L12 Ni3Ga by PBE => a-axis lattice constant 3.586 Å, mass per unit volume 8.850 g cm⁻³, avg. NN distance rNN 2.536 Å, mean bond length at the Ga site for 12-fold coordination 2.536 Å; vs lab value: a = 3.582 Å (ordered Cu3Au type)
AlAs by PBE => bulk modulus B 67 GPa; vs lab value: bulk modulus = 77 GPa (zincblende)
InSe, sheet by PET-OMAD-S+D3(BJ) (machine-learned potential) => ΔHf -0.32 eV/atom
triclinic Pd4BiAs2PBr4 [No. 1], 2:2 superlattice by PBE => ΔHf -0.20 eV/atom
trigonal CdNiS2 [No. 156] by PBE => volume per atom 20.8 A^3/atom
Zn2PI, freestanding sheet, bilayer, parallel stacking, I over P by PBE+D3 (remark: doubtful) => ionization energy 4.40 eV
monoclinic Sn4SSe2Te [No. 6] by rev-vdW-DF2 => average Sn nearest-neighbor distance 2.730 Å
LaLuGeI2, freestanding sheet, double layer, interlayer rotation 180°, I at the Ge top site by PBE+D3(BJ) (remark: doubtful) => ionization energy 4.33 eV
Ta2WCo [Fm-3m] by EAM (force field) => Hill-averaged shear modulus GH 53.67 GPa, modulus of elasticity (Hill average) 145.5 GPa, second-order elastic constant C11 200.2 GPa, second-order elastic constant C12 152.6 GPa, second-order elastic constant C44 91.57 GPa, max. Γ phonon freq. (computed cell) 192.9 cm-1
trigonal InBN2 [No. 156] by WC => conduction-band effective mass 0.18 m_0
trigonal Hg4TeSSe2 [No. 156], 1:1 superlattice by PET-OMAD-S (machine-learned potential) => Hill-averaged shear modulus GH 12.51 GPa, modulus of elasticity (Hill average) 34.51 GPa, second-order elastic constant C11 62.72 GPa, second-order elastic constant C12 41.51 GPa, second-order elastic constant C13 35.45 GPa, second-order elastic constant C33 80.07 GPa
orthorhombic MgZnCd2Te4 [No. 25], 1:1 superlattice by BLYP => conduction-band effective mass 0.10 m_0
trigonal HfZrCN [No. 156], 3:3 superlattice by r2SCAN (remark: doubtful: it includes the strain energy of another functional's geometry) => ΔHf -1.42 eV/atom
In2Al2SSe3 [P3m1] by PBE+D3(BJ) => calculated energy gap 1.02 eV
trigonal NiPd [No. 164], 2:2 superlattice by MEAM (force field) => bulk modulus B 186 GPa
SnBiSbTe4, sheet, two layers, parallel, Te over a deeper Te by rev-vdW-DF2 (remark: doubtful) => CBM depth below vacuum 4.60 eV